First-principles data

CdHg2S3 [Cm] was studied in PET-OMAD-S (machine-learned potential), where its volume equals 25 Å³ per atom.